First-principles data

Crystal & Space group & Method & Net moment [μB/atom] \\
\hline
TiVRu & P3m1 & r²SCAN & 0.0 \\
Zr₂V₃Al & R3̄m & r²SCAN & 0.0 \\
CeNiAl₄ & Cmcm & r²SCAN & 0.0 \\
La₂Co₃RuSi₄ & P4̄m2 & r²SCAN & 0.1 \\
Li2BiMnS4 & P2/m & r²SCAN & 0.5 \\
KPuN₂ & R3̄m & r²SCAN & 0.8 \\
Ba₄SrAu & P2₁/m & r²SCAN & 0.1 \\
Cr₂GeC MAX phase & P6₃/mmc & r²SCAN & 0.0 \\
Ni₅InSe₈ & F4̄3m & r²SCAN & 0.2 \\
ZrMn₂Ga₄ & I4/mmm & r²SCAN & 0.0 \\
MnZn₆ & Fm3̄m & r²SCAN & 0.0 \\
K₂PuW₃O₁₂ & R3̄m & r2SCAN+U & 0.0 \\
CdNpO₄ & Cmmm & r²SCAN & 0.0 \\
TaCo₂Zn & Fm3̄m & r²SCAN & 0.0 \\
FePt₉Sn₂ & P4/mmm & r²SCAN & 0.0 \\
Mn2ZrAl & Fm-3m & r²SCAN & 1.4 \\
Ag₂CuMgF₆ & P2₁/c & r2SCAN+U & 0.0 \\
LiAmSe₂ & R3̄m & r²SCAN & 1.5 \\
CsBiCuBr₆ & P1 & r2SCAN+U+rVV10 & 0.1 \\
Ag2FeF6 & C2/m & r2SCAN+U & 0.4 \\
Mn₃O₄F₂ & Cm & r2SCAN+U & 0.0 \\
GdBi4O8 & Cm & r²SCAN & 0.0 \\
Na₂CoS₂ & Ibam & r²SCAN & 0.0 \\
BiMnF₅ & C2/c & r2SCAN+U & 0.0 \\